r²SCAN+U predicts that NiAl2GeO6 in R3 has a volume of 9.0 Å³/atom.